formula  system  functional  remark  ΔE_B(O 1s, initial state) with respect to the pristine-film O average [eV]  initial-state contribution to the O 1s binding energy shift, referenced to the same atom with no defect present [eV]
low-density non-crystalline InGaZnO4 (mass density 5.24 g/cm³)  O atom (bonded to 3 In and 1 Ga; to 3 In without the defect; 3.94 Å from the defect) at interstitial H (charge -1; as a hydroxyl; nearest metals Zn at 2.5 Å, In at 2.7 Å, In at 2.9 Å, Zn at 3.0 Å and In at 3.4 Å)  DFT (r2SCAN)  not checked against measurements; a learned potential made the glass; the structure isn't a minimum in HSE06; it may ionize in a larger cell; metals trap two of the electrons, and in HSE06 such forms are almost never as stable as charge +1; without the cell's charged background, about 0.2 eV higher per unit of positive charge; with the core hole its sign may differ  -0.34  -0.01